Q: What does r2SCAN give for a Zn atom (bonded to 4 O at 1.93 to 2.11 Å) in amorphous InGaZnO4 (cooled at 3 K/ps) (defect-free, quenched sample 1) (remark: such values missed their lab check; a learned potential made the glass)?
A: The nuclear quadrupole coupling constant C_Q of ⁶⁷Zn is 31.1 MHz and the η_Q is 0.42.